r2SCAN predicts that the (001) surface of MgPd5Te (space group P4/mmm) (ending in half a plane of Te over 2 Pd) has a change in distance of the outermost Te atoms from the slab midplane on relaxation of -0.23 Å.